Ca2MgCu4Ge3 (P-4m2) by r²SCAN -> wavelength (dip in reflectance) 390 nm, reflectance (dip in reflectance) 41 %
ZrSnGe (Cmcm, #63) by r²SCAN -> wavelength (dip in reflectance) 700 nm, reflectance (dip in reflectance) 54 %
TaNi2Te2 (Pnma, #62) by r²SCAN+rVV10 -> wavelength (dip in reflectance) 470 nm, reflectance (dip in reflectance) 42 %
Sr4ZnSi3 (Pmm2, #25) by r²SCAN -> wavelength (dip in reflectance) 650 nm, reflectance (dip in reflectance) 36 %
Pt5AuZn2 (Pbam, #55) by r²SCAN -> wavelength (dip in reflectance) 720 nm, reflectance (dip in reflectance) 59 %
BaNi4Sb12 (Im-3, #204) by r²SCAN -> wavelength (dip in reflectance) 470 nm, reflectance (dip in reflectance) 56 %
Zr4GaC2Sb (P-6m2, #187) by r²SCAN -> wavelength (dip in reflectance) 430 nm, reflectance (dip in reflectance) 39 %
GaAl8 (I4/mmm, #139) by r²SCAN -> wavelength (dip in reflectance) 740 nm, reflectance (dip in reflectance) 81 %
AuIr2Te4 (Fd-3m, #227) by r²SCAN+rVV10 -> wavelength (dip in reflectance) 550 nm, reflectance (dip in reflectance) 38 %
Mg2TiFeRh4 (P4/mmm, #123) by r²SCAN -> wavelength (dip in reflectance) 610 nm, reflectance (dip in reflectance) 54 %
TaNb5Sb2 (P-4m2, #115) by r²SCAN -> wavelength (dip in reflectance) 620 nm, reflectance (dip in reflectance) 55 %
La2Rh3Au (R-3m) by r²SCAN -> wavelength (dip in reflectance) 490 nm, reflectance (dip in reflectance) 51 %
WMoTe2S2 (P-6m2, #187) by r²SCAN+rVV10 -> wavelength (dip in reflectance) 480 nm, reflectance (dip in reflectance) 38 %
Ti3Mo2Au (P4/mmm, #123) by r²SCAN -> wavelength (dip in reflectance) 410 nm, reflectance (dip in reflectance) 49 %
Ti5GeSb3 (P63/mcm, #193) by r²SCAN -> wavelength (dip in reflectance) 400 nm, reflectance (dip in reflectance) 42 %
Sc2RhAu (P4/mmm, #123) by r²SCAN -> wavelength (dip in reflectance) 440 nm, reflectance (dip in reflectance) 29 %